* Cu2ZnSnS4 (I-4), Y substituting for Sn, 1 in 4: r²SCAN unit-cell parameter a 5.409 Å, c 10.96 Å, average bond length at the dopant site (4 nearest neighbors) 2.587 Å, atomic volume change ΔΩ/Ω0 1.140 %
* S3 Si1 Sn1 (#161): AK13 (remark: doubtful) average electron effective mass 1.07 m0
* Ge2 Ni9 Sc1 (#123), substitutional Si on the Ge site (Si_Ge), 1 in 8: optPBE-vdW (remark: doubtful: it includes the strain energy of another functional's geometry) substitutional energy -0.52 eV
* B1 Ni1 Rh2 Sc1 (#123): mBEEF DOS within ~0.4 eV of EF 0.171 states/eV per atom
* Ag1 Al2 Mn1 (110) surface (#123), 3.9 Å film: GGA-PBEsol magnetization M 0.76 μ_B/atom
* Ni2 Pt7 (#162): GGA-PBEsol polycrystalline transverse sound velocity 2.171 km/s, ΘD (elastic) 300.1 K
* Bi1 Br6 In1 Tl2 (#146), neutral interstitial O (O_i), 30-atom cell, from the pure elements: r²SCAN (remark: doubtful: it includes the strain energy of another functional's geometry) E_f -1.67 eV
* Ca1 P1 Pt1 (11-20) surface (#187), 10.0 Å film: HSE (remark: doubtful) work function Φ 4.17 eV
* Ga4 Mg1 V2 (#139), neutral Mg vacancy (Vac_Mg), 28-atom cell: HISS DOS within ~0.4 eV of EF 0.345 states/eV per atom
* In3 N1 P2 (010) surface (#44), 11.9 Å film: PET-MAD-S 1.6+D3(BJ) (machine-learned potential) surface energy σ 0.85 J/m²
* Fr2 Ga3 (#69), substitutional In on the Ga site (In_Ga) (5-fold site), 1 in 18: HSE (remark: doubtful: it includes the strain energy of another functional's geometry) substitutional energy 0.05 eV
* Ag2 Be1 Si1 Te4 (#82), substitutional Au on the Ag site (Au_Ag) (site 1 of 2), 1 in 16: PET-OMAD-S (machine-learned potential) substitutional energy 0.25 eV